Computed values

Compound, Space group, Functional, Volume per atom [A^3/atom]
CoTcO₄Br, P1̄, r²SCAN+U+rVV10, 16.3
Ca₃TaO₆, R3̄, r2SCAN, 14.3
Cs₃Ba(PO₄)₂, C2/m, r2SCAN, 19.9
RaGeTeO₆, P6̄c2, r2SCAN, 15.2
Na₂TlFeF₆, R3, r²SCAN+U, 15.1
MgHfIr₂, P4/mmm, r2SCAN, 16.0
Ba3YIn4, P4/mmm, r2SCAN, 35.2
CsLaIn₂Cl₆, R3, r²SCAN+rVV10, 34.1